LaAu2ZnAl, (100) film, about 8 Å thick by PBEsol -> vacuum work function 3.75 eV
NbPd in P4/mmm, (101) surface, 11.5 Å film by r2SCAN -> mean nearest-neighbour distance 2.752 Å, film thickness (nucleus to nucleus) 9.212 Å, shortest interatomic distance 2.721 Å